formula & symmetry & theory & formation energy [eV/atom] \\
\hline
BaPt4In6 & I-42m & r²SCAN+SOC & -0.65 \\